First-principles data

PBEsol predicts that N-site As (As_N) (site 2 of 3) in Ba2VN3 in Cmce, No. 64 (site fraction 1/12) has a substitutional energy of 1.2 eV. HISS gives the (010) surface of IrSi in P21/c (11.4 Å film) (remark: doubtful: it includes the strain energy of another functional's geometry) a surface energy σ of 2.6 J/m^2.